First-principles data

compound; symmetry; method; result
LaAgOTe; P4/nmm; HSE; calculated Eg (direct) 2.47 eV
cubic Rb2CuSbCl6; Fm-3m, #225; r2SCAN+rVV10; "ρ 3.54 g cm⁻³; energy above the convex hull of competing phases 19 meV/atom; E_coh per atom 3.16 eV per atom"
hexagonal MnHfS2; P63/mmc, #194; r²SCAN; E_f -1.3 eV per atom
CaBe2Ge2-type CeNi2As2; -; r²SCAN; total magnetic moment per atom 0.0 μB per atom